Simulation summary

Formula, Symmetry, Theory, "Near-Fermi-level density of states (DOS, window half-width ≈ 0.2 eV) [states/eV per atom]", Average Fermi velocity [10⁵ m/s]
cubic Li2AuGe, "F-43m, #216", AM05, 0.253, 9.928
rhombohedral titanium monoaluminide (TiAl), "R-3m, #166", DFT-LDA, 1.013, 3.029